Simulation summary

WTa4C5 in I4/m (under uniaxial strain of +1.5% in the [001] direction) was studied in LDA (VWN), where its density of electronic states g(E) within roughly 0.2 eV on either side of the Fermi level equals 0.360 states/eV per atom. A sheet of AsVSe4 was studied in DFT-LDA (remark: doubtful), where its E_vac − EF equals 5.40 eV. siderite (ferrous carbonate) in R-3c ((0001)-plane biaxial strain: +1.6%) was studied in DFT (PBEsol), where its net magnetic moment μ equals 0.80 μB/atom. Within PET-OMat-S (machine-learned potential), Ga8Ru4Gd in I4/mmm ((001)-plane biaxial strain: +3%) is found to have an E(ε) − E(0) of 15.62 meV atom⁻¹ and an average in-plane normal stress (+ tensile, − compressive) of 4.683 GPa. Within r²SCANh, GaScO3 in R3c (lattice fixed to that of InGaO3) is found to have a calculated direct band gap of 5.020 eV. MnFeO3 in R3c was studied in WC (remark: not the ground state), where its largest atomic spin magnetic moment equals 3.335 μ_B. Within DFT (PBEsol), HgAu3MnBe3 in R3 is found to have a mean atomic volume of 14.0 Å³/atom. Within PET-OMAD-S (machine-learned potential), ordered Ga0.5Al0.5P in R3m is found to have a mean atomic volume of 20.3 Å³/atom. Within DFT (PBEsol), Ru2Ta4C3N3 in P-62m (lattice fixed to that of Ta4Nb2C3N3) is found to have a calculated band gap of 0.00 eV. Within DFT (PBEsol), Ag5CuBi2 in Pm is found to have an average of the 12 shortest interatomic distances from the Bi site of 3.063 Å. Within DFT (PBEsol), InZn3PAs2 in P-6m2 is found to have a mean atomic volume of 20.5 Å³/atom. Fe3RuSi4 in R3 ((0001)-plane biaxial strain: +1%) was studied in PET-OMat-S (machine-learned potential), where its E(ε) − E(0) equals 2.975 meV atom⁻¹ and its average in-plane normal stress (+ tensile, − compressive) equals 4.035 GPa. ordered Ge0.3Si0.7 in Cm (under uniaxial strain of -1.6% in the [010] direction) was studied in r2SCAN meta-GGA, where its CBM effective mass equals 0.26 m_e. Within DFT (PBE), ordered Sn0.25Si0.25Ge0.5O2 in C2/m (ordered C2/m structure with 67% unlike-atom pairs) is found to have a relative energy vs. P-1 ordering of -10.58 meV atom⁻¹. Within MACE-MPA-0 (machine-learned potential), FeRuBi2O6 in R3 (under uniaxial strain of -0.8% in the [0001] direction) is found to have a mean atomic volume of 12.9 Å³/atom. MoZrO5 in I4mm (under 4 GPa pressure) was studied in DFT (PBEsol), where its calculated band gap equals 0.86 eV. Within DFT (PBE), ordered Zr0.5Ti0.5O2 in Pmn21 ((001)-plane biaxial strain: +1%) is found to have a CBM effective mass of 0.96 m_e. Within DFT (PBEsol), a sheet of MoSSe (-2% in-plane biaxial strain) (remark: doubtful) is found to have an ionization potential of 5.22 eV. Within PET-MAD-S 1.6 (machine-learned potential), Ti2WC2Si in P63mc is found to have a modulus of rigidity (Hill average) of 118.8 GPa, a Young's modulus (Voigt–Reuss–Hill average) of 296.1 GPa, a C11 of 315.2 GPa, a C12 of 109.4 GPa, a C13 of 147.7 GPa and a C33 of 310.4 GPa. Within HSE06@PBE, ordered In1.5Ga0.5O3 in R3 is found to have a calculated band gap of 2.63 eV. ordered Si2.5Sn0.5C2 in R3m was studied in GFN1-xTB (tight binding), where its density of electronic states g(E) within roughly 0.2 eV on either side of the Fermi level equals 0.313 states/eV per atom. Au4C3 in R-3m was studied in DFT (PBE), where its mean atomic volume equals 14.9 Å³/atom. GeSb2S4 in R3m ((0001)-plane biaxial strain: +0.75%) was studied in rev-vdW-DF2, where its unit-cell parameter a equals 3.892 Å, its unit-cell parameter c equals 37.37 Å, its theoretical density equals 4.516 g cm⁻³, its mean nearest-neighbour distance equals 2.668 Å, its minimum distance from Sb to its nearest neighbors equals 2.670 Å and its maximum distance from Sb to its first-shell neighbors equals 2.921 Å. Within DFT (PBEsol), CsCl-type RhIn (remark: without LO-TO splitting) is found to have a highest-frequency Γ mode without LO–TO splitting of 179 cm-1. cubic magnesium stannide was studied in r2SCAN meta-GGA, where its speed of sound (longitudinal, polycrystalline) equals 5.111 km s⁻¹, its polycrystalline shear wave velocity equals 3.143 km s⁻¹ and its Debye temperature from elastic constants equals 349.3 K. In experiments on it, the Debye temperature is 240 K (300 K). Within DFT (PBE), Mn2YEr2Ge2 in Pbcm is found to have a formation energy from the elements of -0.44 eV/atom. AgNa3O3 in P42/mnm was studied in SevenNet-l3i5 (machine-learned potential) (remark: without LO-TO splitting), where its highest-frequency Γ mode without LO–TO splitting equals 545 cm-1. Within DFT-LDA, FeLiS2 in P-3m1 is found to have a unit-cell parameter a of 3.345 Å, a unit-cell parameter c of 5.505 Å, a theoretical density of 3.951 g cm⁻³, a mean nearest-neighbour distance of 2.314 Å, a minimum distance from Fe to its nearest neighbors of 2.250 Å and a maximum distance from Fe to its first-shell neighbors of 2.250 Å. Within DFT (PBE), LaLuO3 in P3m1 (-2.4% biaxial strain in the (0001) plane, other dimensions held) is found to have an E(ε) − E(0) of 20.11 meV atom⁻¹ and an average in-plane normal stress (+ tensile, − compressive) of -9.389 GPa. Within GFN1-xTB (tight binding), ordered GaP0.2As0.8 in R3m is found to have a wavenumber of the lowest-lying optical phonon at the Brillouin zone centre (negative if imaginary) of 37.89 cm-1. Within rev-vdW-DF2, In4C2Ge in R3m is found to have a density of electronic states g(E) within roughly 0.2 eV on either side of the Fermi level of 0.306 states/eV per atom. ordered Hf0.5Ti0.5IrSi2 in Pm was studied in r2SCAN meta-GGA, where its calculated band gap equals 0.00 eV.